DFT results

According to MACE-MPA-0 (machine-learned potential), a neutral hydrogen interstitial defect (H_{i}) in K2WCl6 (potassium hexachlorotungstate(IV)) (space group Fm-3m) (36-atom supercell, referenced to the pure elements) has a formation energy of 2.34 eV.

According to MS2, a neutral tin monovacancy (V_{Sn}) in CsRbSnCl6 (space group F-43m) (36-atom supercell, referenced to the pure elements) (remark: doubtful: it includes the strain energy of another functional's geometry) has a formation energy of 8.10 eV.

At the PBEsol level, a neutral carbon interstitial (C_{i}) in HfTaNbC3 (space group I4mm) (30-atom supercell, referenced to the pure elements) shows a formation energy of 4.28 eV.

According to PBEsol, a neutral nitrogen monovacancy (V_{N}) in Ge3N4 (germanium nitride) (space group I-43d) (Ge-rich case, periodic cell with 28 atoms) has a formation energy of 2.41 eV.

According to LDA, a neutral gallium antisite on the phosphorus site (Ga_{P}) (next to 2 Al and 2 Ga) in GaAl5P3Sb3 (space group P1) (24-atom supercell, referenced to the pure elements) (remark: doubtful) has a formation energy of 1.58 eV.

According to revPBE, a neutral V vacancy (site 1 of 3) in Ga3V3N8 (space group Pm) (28-atom cell, from the pure elements) (remark: doubtful: it includes the strain energy of another functional's geometry) has a formation energy of 8.08 eV.

At the BLYP level, a neutral strontium antisite on the calcium site (Sr_{Ca}) in SrCaTi2O6 (space group I-42m) (40-atom supercell, referenced to the pure elements) (remark: doubtful: it includes the strain energy of another functional's geometry) shows a formation energy of 0.36 eV.

At the SevenNet-l3i5+D3(BJ) (machine-learned potential) level, a neutral sulfur antisite on the tungsten site (S_{W}) in MoWSSe3 (space group P3m1) (24-atom supercell, referenced to the pure elements) shows a formation energy of 4.46 eV.